The band of the skeletal bend at C bonded to O and Ru (mixed with the symmetric Ru-C stretch of C bonded to O and Ru; skeletal bend at Ru bonded to six C and O; the 2nd highest in wavenumber of 3 such; one mode per cell) at the reacting site after the step Ru(chd)(CO)3 → Ru(chd)(CO)2* + CO (chd = 1,3-cyclohexadiene) on α-cristobalite SiO2(101) with 4.9 single silanols per nm² (1.6 nm² cell) was studied in rev-vdW-DF2 (remark: such values missed their lab check in r2SCAN+rVV10; the product may have lower forms), where its harmonic frequency equals 474 cm^-1.